Computed values

HfTaPd10 (C2/m)
functional: LDA (VWN)
remark: doubtful: it includes the strain energy of another functional's geometry
energy relative to the composition-weighted average of TaPd5 and HfPd5 in their Cmmm forms: -1.900 meV atom⁻¹